r2SCAN run on hexagonal AlCV₂ (space group P6₃/mmc), Siᵢ center finished: local magnetic moment on Si = 0.0 μB, relaxation volume = 12.9 Å³, closest Si-Al contact = 2.24 Å, closest Si-V contact = 2.64 Å